Simulation summary

GGA-PBEsol run on Cr3NbC4 [Pm-3m], -2% biaxial strain parallel to (001) finished: calculated bandgap = 0.00 eV
TPSS run on AuCsO [Cmcm] finished: calculated bandgap = 1.85 eV
HSEsol+SOC run on TaMoWReSe8 [Pmm2] finished: calculated bandgap = 0.00 eV
WC run on BeZnGe2N4 [Ama2] finished: calculated bandgap = 1.69 eV
LDA run on MnFe3Al2 [Cmmm] finished: calculated bandgap = 0.00 eV
r2SCAN+rVV10 run on HfPd [P4/nmm] finished: calculated bandgap = 0.00 eV
r²SCAN run on In4Pt3IrSr2 [P-4m2], pressure: 3 GPa finished: calculated bandgap = 0.00 eV
r2SCAN+D4 run on Li3SbS4 [I4/mmm] finished: calculated bandgap = 0.00 eV
LDA run on KB3S5 [P1] finished: calculated bandgap = 2.43 eV
HSEsol run on Mg2AsBiO6 [R3], on the lattice of Mg2ScBiO6 finished: calculated bandgap = 3.71 eV
r2SCAN+D3(BJ) run on orpiment (As2S3) [P2_1/c], -3.6% [001] uniaxial strain, lateral dimensions fixed finished: calculated bandgap = 1.97 eV [expt.: unstrained As2S3 (monoclinic, P21/c): band gap = 2.5 eV]
TPSS run on TiMnO3 [R3c] (remark: not the ground state) finished: calculated bandgap = 1.18 eV